First-principles data

Task: estimate the DFT-r2SCAN result for an O atom (bonded to 3 Ga; 2.82 Å from the defect) at an O vacancy holding one H (charge -1; as H on metal; the missing O was bonded to 3 Ga; nearest metals Ga at 1.9 Å, Ga at 2.1 Å, Ga at 2.2 Å, Ga at 3.2 Å and Ga at 3.3 Å) in a-InGaO (In:Ga = 1:5) (remark: such values missed their lab check; a learned potential made the glass; metals trap two of the electrons, and in HSE06 such forms are almost never as stable as charge +1).
Answer: oxygen-17 quadrupolar coupling C_Q 4.83 MHz and asymmetry ηQ of the quadrupole coupling tensor 0.71

Q: What does DFT-r2SCAN give for C on Al's site next to Cl on O's site in α-Al2O3 (space group R-3c) (in its lowest form at each charge) (remark: not checked against measurements)?
A: The relaxation volume in charge state +2 with the Fermi level at the valence band maximum is 14.9 Å3, the relaxation volume in charge state +2 with the Fermi level at the conduction band minimum is 30.8 Å3, the ∂E^f/∂ε_biax, (001) plane, tensile ε > 0, q = +2, EF = VBM is 2 meV/%, the minimum ∂E_form/∂ε over orientations, uniaxial tension along [100] with lateral relaxation, charge state +2, Fermi level at Ev is -36 meV/% and the upper limit over orientations of the formation energy vs. tensile strain slope, uniaxial stress along [100], charge +2, Fermi energy at the valence band edge is 67 meV/%.

Task: estimate the LAK + defect scattering theory result for interstitial C next to a vacancy of Ti in TiSi (space group Pnma) (in a hole beside the vacant site) (remark: not checked against measurements; only the initial slope, as a whole at.% may add far less).
Answer: average residual resistivity per at.% over crystal directions, dilute limit 109 μΩ cm per at.%

Task: estimate the DFT-r2SCAN result for an ordered alloy with Ga on 1 of 16 W sites in W (space group Im-3m) (neutral W15Ga cell of symmetry Pm-3m, in tension along [100], other stresses relaxed).
Answer: energy relative to the unstrained structure at 15% tensile strain 257.5 meV atom⁻¹ and energy relative to the unstrained structure at 17.5% tensile strain 313.7 meV atom⁻¹

Task: estimate the DFT-PBEsol result for antipolar orthorhombic (Pbca) HfO2 with La on 6.25% of the cation sites and compensating vacancies on 1.56% of the O sites (clamped to the polar phase's (001) plane at +3% biaxial strain, in its own lowest orientation, one quasi-random Hf30La2O63 cell) (remark: not checked against measurements).
Answer: relative energy with respect to the ferroelectric Pca2_1 film -21.8 meV per formula unit

Q: What does rev-vdW-DF2 give for adsorbed Co(CO)4 on the silicon-terminated (111) surface of CoSi2 already bearing 5.4 CH3 per square nanometer (1.12 nm² cell) (remark: this method missed its lab check on clean surfaces; the surface itself rearranges)?
A: The energy of adsorption (negative = exothermic) is -1.97 eV and the adsorption energy relative to that on the clean surface (positive = destabilized) is -0.08 eV.

Task: estimate the rev-vdW-DF2 + harmonic transition-state theory result for outward diffusion of H at the Pt(111) surface (the most weakly bound atom of an adsorbed layer of 10.6 H atoms/nm² (5 per cell), with the others left on the surface, from its most stable site 2.15 to 4.3 Å deep to that up to 2.15 Å deep, no tunneling) (remark: not checked against measurements).
Answer: base-10 logarithm of the rate constant in s⁻¹ at 200 °C 12.3, base-10 logarithm of the rate constant in s⁻¹ at 300 °C 12.4 and base-10 logarithm of the rate constant in s⁻¹ at 400 °C 12.5

Q: What does r²SCAN ΔSCF give for an O atom (neighbours Ga at 1.86 Å (which has 4 O), Zn at 1.96 Å (4 O), Ga at 2.02 Å (5 O), In at 2.46 Å (5 O); 2.75 Å from the defect) at an O vacancy holding one H (charge -1; as H on metal; the missing O was bonded to 1 In and 2 Ga; nearest metals Ga at 1.9 Å, In at 2.0 Å, Ga at 2.5 Å, Zn at 2.7 Å and In at 3.1 Å) in a-InGaZnO (In:Ga:Zn = 1:2:1) (remark: not checked against measurements; a learned potential made the glass; metals trap two of the electrons, and in HSE06 such forms are almost never as stable as charge +1; includes a lasting rearrangement of the glass; without the cell's charged background, about 0.2 eV higher per unit of positive charge)?
A: The XPS chemical shift ΔEb of the O 1s level relative to its mean in the defect-free film is 0.08 eV.

Task: estimate the DFT-r2SCAN result for the V(Sb)–Be(Ga) pair in gallium antimonide-I (charge 0, Cs symmetry, local vibrational mode: the highest of 3).
Answer: kinetic energy distribution (KED) fraction for the Be atom in the defect 0.95, higher of the kinetic energy distribution (KED) fractions for the 2 antimony atoms 2.42 Å from the defect's beryllium 0.02, lesser of the fractional contributions to the mode kinetic energy from the 2 Sb neighbours 2.42 Å away from the Be of the defect 0.02 and angle between ⟨110⟩ and the displacement of the defect Be atom 4 °

Task: estimate the RPBE//rev-vdW-DF2 result for the dissociation of adsorbed C2H2 into 2 adsorbed CH on Si-terminated HfSi(210) (b < c < a setting) (remark: not checked against measurements).
Answer: energy change of the surface reaction, each species adsorbed on its own -0.01 eV

Task: estimate the DFT-r2SCAN result for a Ge DB backed by three Ge atoms near the Ge(111)/GeO2 interface (0.8 Å into the Ge from interface 2) (remark: one site in one model; the same calculation in HSE06 failed its lab check on Si and SiC).
Answer: effective correlation energy U_eff at charge state 0 0.36 eV

Task: estimate the LAK on r²SCAN geometries result for an In atom (bonded to 6 O; 3.85 Å from the defect) at an O vacancy holding one H (charge +1; as H on metal; the missing O was bonded to 2 In and 2 Ga; nearest metals Ga at 2.0 Å, In at 2.0 Å, In at 2.2 Å, Ga at 2.5 Å and Ga at 3.7 Å) in a-InGaO (In:Ga = 2:1) (remark: such values missed their lab check, which had only other elements; a learned potential made the glass).
Answer: ¹¹⁵In NMR quadrupolar coupling parameter C_Q -154 MHz

Q: What does r²SCAN+rVV10 on rev-vdW-DF2 geometries give for an ordered monolayer of the thiol C8H18S (R-SH → RS* + H*, R = octyl, H* on a surface anion) on unfunctionalized RuO2(110) (2.55 molecules per nm², 1 per cell) (remark: not checked against measurements; r2SCAN+rVV10's magnetism here may be an artefact; without spin, though the layer may be magnetic)?
A: The per-molecule reaction energy ΔEr (from the uncoated surface and gaseous reactant, ΔEr < 0 favorable) is -3.12 eV.

Task: estimate the LAK on r²SCAN geometries result for an O atom (bonded to 1 Ga and 3 Zn at 1.84 to 2.12 Å) in a-InGaZnO (In:Ga:Zn = 1:3:6) (defect-free, quenched sample 7) (remark: such values missed their lab check; a learned potential made the glass).
Answer: oxygen-17 quadrupolar coupling C_Q -2.00 MHz

Q: What does PBEsol ΔSCF on r²SCAN+rVV10 geometries give for an F atom (bonded to C; F-C 1.37 Å; one of 4 alike) of intact adsorbed hexafluorobutadiene on bare Ge(100), with buckled dimers (p(2×2)) (coverage 0.78 per nm²) (remark: not checked against measurements)?
A: The F 1s BE shift from gas-phase C4F6 F bonded to C with a 1.31 Å F–C bond is -3.61 eV.

Task: estimate the DFT-r2SCAN result for fluorine trapped by the phosphorus vacancy in MoP (molybdenum phosphide) (space group No. 187) (F next to 6 Mo and 1 P) (remark: rough, from a coarse k-mesh).
Answer: V_rel -1.0 Å3

Q: What does collision-limit rate theory on ωB97M-V//ωB97X-D3(BJ) give for the ligand-exchange pathway from HfH2Cl2 + AlH3 to HfH3Cl + AlH2Cl in the gas phase (remark: not checked against measurements; no saddle was found, and the real rate may be far lower; the pair may be trapped as a complex)?
A: The log10 rate constant (upper bound, cm3 molecule-1 s-1, 100 °C, high-P limit) is -16.5, the log10 rate constant (upper bound, cm3 molecule-1 s-1, 200 °C, high-P limit) is -14.8, the log10 rate constant (upper bound, cm3 molecule-1 s-1, 300 °C, high-P limit) is -13.7 and the log10 rate constant (upper bound, cm3 molecule-1 s-1, 400 °C, high-P limit) is -13.0.

Q: What does r²SCAN+rVV10 give for zinc blende GaN with Be on 12.5% of the cation sites and Hf on 12.5% of the cation sites (stress-free, one quasi-random Ga36Be6Hf6N48 cell)?
A: The effective coordination of N atoms is 3.9 and the average bond length lav of N is 1.939 angstrom.

Task: estimate the DFT-HSE06 result for an added C atom (bonded to 1 H at 1.14 Å and 3 Si at 1.93 to 1.95 Å; 2.7 Å into the Si0.75Ge0.25 from the Si0.75Ge0.25/SiO2 interface at the channel's upper face) at C on Si's site with added H (charge -1; 3.0 Å into the Si0.75Ge0.25 from the Si0.75Ge0.25/SiO2 interface at the channel's upper face) in a stack of HfO2/SiO2 on strained Si0.75Ge0.25(001) with the in-plane lattice constant of Si (remark: one small model of the interface; the alloy is an ordered stand-in).
Answer: ground-state intrinsic atomic orbital (IAO) charge on the carbon atom -0.88 e

Task: estimate the DFT-HSE06 result for the Al(Si)–Al(Si) pair in HfSiO4 (hafnium orthosilicate) (space group No. 141) (charge -1, spin 1/2, about Cs symmetry, nucleus: Al with 4 O at 1.70 to 1.81 Å, part of the defect, 1.81 Å from the atom with the most spin) (remark: this charge is never the stable one; the isotropic part lacks core polarization).
Answer: smallest-magnitude principal value of the ²⁷Al hyperfine tensor -18.5 MHz, principal ²⁷Al hyperfine coupling of second-largest magnitude -22.3 MHz and largest-magnitude principal component of A(²⁷Al) -23.2 MHz

Q: What does PBE0-D4//rev-vdW-DF2 give for solid Y(C13H28N3)(C5H5)2 (C13H28N3 has SMILES CC(C)N=C([N-]C(C)C)N(C(C)C)C(C)C) (molecular crystal, space group P21/c, 4 formula units per primitive cell) (remark: the same calculation in rev-vdW-DF2 missed its lab check on differences between like compounds)?
A: The sublimation energy at 0 K without ZPE is 117.5 kJ mol⁻¹, the sublimation enthalpy at 298 K from the static energy with a −2RT correction is 112.6 kJ mol⁻¹ and the D4 dispersion correction to the static sublimation energy is 133.6 kJ mol⁻¹.

Q: What does r²SCAN-D4/SMD//B3LYP-D4 give for the oxidation of the Si–C bond in Si(OH)2F-CH3 (a cluster model of a low-k organosilicate dielectric) by aqueous H2SO5 (3 further explicit waters, etchant at 1 mol/L, its parts already together, an alternative to the lowest path found, multistep oxidation) (remark: this method missed its lab check)?
A: The largest free energy barrier at 25 °C measured from the reactants or any preceding minimum is 85.8 kJ mol⁻¹.

Task: estimate the B3LYP-D4/C-PCM result for the Si(OH)3-NHSi(OH)3 cluster (model of Si3N4) at the intermediate of aqueous Si-N bond cleavage by the H2PO4⁻ anion (3 further explicit waters, etchant at 1 mol/L, associative path; at this point: adduct).
Answer: Si-N bond distance (bond to the leaving group) 2.046 angstrom

Task: estimate the r²SCAN ΔSCF result for the metal atom (of those within 4 Å) whose 1s level changes most at an O vacancy (charge +2) in a-In2O3 (remark: not checked against measurements; a learned potential made the glass; some sites aren't minima in HSE06; some sites include a lasting rearrangement of the glass).
Answer: 1σ spread of the In 3d core-level binding-energy shift over 29 sites where that atom is In 0.23 eV

Task: estimate the ωB97M-V/C-PCM//B3LYP-D4 result for the cleavage of the Zr–O bond by HF in water for the Zr(OH)3-OZr(OH)3 cluster model of ZrO2 (2 further explicit waters, etchant at 1 mol/L, a path on which the metal first binds the new group) (remark: this method missed its lab check; the metal has fewer neighbors than in many solids, so may react far more easily than its film; the metal may hold too few waters; ωB97M-V's barriers on metals are below measured ones; forms with a further bridge, which can be much lower, were left out).
Answer: largest free energy barrier at 25 °C measured from the reactants or any preceding minimum 73.6 kJ mol⁻¹ and common logarithm of the transition-state theory (TST) rate per bond per second in 1 molar etchant at 25 °C -0.1

Task: estimate the HSE06 on r²SCAN+rVV10 geometries result for monolayer GaSe-type AlSe on a polar monolayer of CuInP2Se6 (√3×√3 on 1×1 cells, rotated by 30°, the polar layer strained to fit, the polar layer's dipole away from GaSe-type AlSe, which lies on its side without the Cu) (remark: not checked against measurements).
Answer: theoretical bandgap energy 1.8 eV

Q: What does harmonic transition-state theory on RPBE//rev-vdW-DF2 give for the reaction Rh(EtCp)(cod)* → Rh(cyclo[CH2CH2CHCHCH2CHCHCH])(EtCp)* + H* on Rh(211) precovered with 7.9 O per nm² (1.78 nm² cell, cod: 1,5-cyclooctadiene) (remark: the layer rearranges into a higher form than its reference, and a lower one may exist; may be too fast, as any rise to the separated fragments isn't counted)?
A: The log10 of the reactive sticking coefficient at 300 °C, neglecting site blocking by the layer is -30.2.

Q: What does DFT-r2SCAN give for a Ga atom (bonded to 4 O; 2.96 Å from the defect) at interstitial H (charge +1; as a hydroxyl; nearest metals Zn at 2.3 Å, Ga at 2.4 Å, In at 2.6 Å, Ga at 3.0 Å and In at 3.0 Å) in a-InGaZnO (In:Ga:Zn = 3:2:1) (remark: not checked against measurements; a learned potential made the glass; without the cell's charged background, about 0.2 eV higher per unit of positive charge; with the core hole its sign may differ)?
A: The ΔEB(Ga 1s, initial state) with respect to the pristine-film Ga average is -0.17 eV and the initial-state Ga 1s core-level binding energy shift relative to the same atom in the defect-free structure is -0.07 eV.

Task: estimate the r²SCAN+rVV10 result for a C atom (in CH3; bonded to 3 H, and to O of the surface) of reacted AlMe2(OiPr) (split into C4H10AlO (on Cu and O) and CH3 (on O)) on clean (111)-oriented Cu2O surface (coverage 0.81 per nm²) (remark: another termination may be more stable; the surface is metastable, as it has a lower form; includes a rearrangement of the slab; other products may be lower).
Answer: d(C–H) 1.09 angstrom, bond length between adsorbate C and surface O 1.43 angstrom and height along the surface normal, measured from the adsorbate-free slab's topmost heavy atom 2.1 angstrom

Q: What does rev-vdW-DF2 give for NH2 adsorbed on Ir(211) precovered with 1.6 acac per nm² (1.82 nm² cell, acac: acetylacetonate) (remark: the layer has a lower arrangement that the search missed; the search may have missed a lower arrangement of the layer)?
A: The Bader net charge Q_ads is -0.24 e, the adsorption-induced work function shift Δφ is -0.19 eV and the upper end of the adsorbate's harmonic vibrational spectrum is 3453 cm-1.

Q: What does ωB97M-V//r²SCAN+rVV10 give for the reaction La* + Cl* + HNMe2(g) → La(NMe2)* + HCl(g) at a top La atom (originally bonded to 8 Cl) on LaCl3 (10-10) (1.96 nm² cell) (remark: not checked against measurements)?
A: The reaction energy of the ligand uptake step is 1.47 eV.

Q: What does r²SCAN with half a core hole give for an O atom (neighbours Ga at 1.85 Å (which has 4 O), Zn at 1.95 Å (4 O), Zn at 1.98 Å (4 O), Zn at 2.29 Å (5 O)) in a-GaZnO (Ga:Zn = 1:5) (defect-free, quenched sample 6, 1 eV broadening, energy scale calibrated to ZnO's measured peak) (remark: not checked against measurements; a learned potential made the glass)?
A: The absolute height of the 1st of 2 peaks in the oxygen K-edge absorption spectrum is 1.10 Mb and the absolute height of the 2nd of 2 peaks in the oxygen K-edge absorption spectrum is 1.42 Mb.